Computed values

Sr2Au4ZnIn3 in No. 115 was studied in DFT-r2SCAN, where its heat of formation equals -0.6 eV/atom.
Within r²SCAN+rVV10, C16H16Cl2N4 in No. 2 is found to have a heat of formation of 0.0 eV/atom.
Within DFT-r2SCAN, Nb5W4 in No. 139 is found to have a heat of formation of 0.0 eV/atom.
Within r²SCAN+rVV10, Ti2PdBi in No. 164 is found to have a heat of formation of -0.3 eV/atom.
Mg8Zr in No. 139 was studied in DFT-r2SCAN, where its heat of formation equals 0.0 eV/atom.
Sr6Sb2ON in No. 225 was studied in r²SCAN+rVV10, where its heat of formation equals -1.5 eV/atom.
Within r²SCAN+rVV10, FrLaZnSe3 in No. 63 is found to have a heat of formation of -1.7 eV/atom.
Within r²SCAN+rVV10, Ag3BO3 in No. 194 is found to have a heat of formation of -1.0 eV/atom.